[r2SCAN with a full core hole] amorphous InGaZnO4 of low density (4.75 g/cm³), O atom (neighbours Ga at 1.83 Å (which has 4 O), Zn at 2.00 Å (4 O), In at 2.08 Å (5 O)), defect-free, quenched sample 1, 1 eV broadening, energy scale calibrated to ZnO's measured peak (remark: such values missed their lab check; a learned potential made the glass): O K-edge absorption onset at a cross section of 0.25 Mb = 531.39 eV, centre of gravity of the oxygen K-edge X-ray absorption spectrum over 528–548 eV = 538.61 eV, O K-edge XAS peak position (1st of 3 peaks) = 534.9 eV, O K-edge absorption peak energy (2nd of 3 peaks) = 540.8 eV, E_peak (O K-edge absorption, peak 3 of 3) = 546.4 eV